We ran LDA on CuAu-type In$_{0.5}$Ga$_{0.5}$P (remark: doubtful: it includes the strain energy of another functional's geometry) and found that its energy of mixing ΔE$_{mix}$ (reference states: InP and GaP, both in space group F-43m) is 25.21 meV atom⁻¹.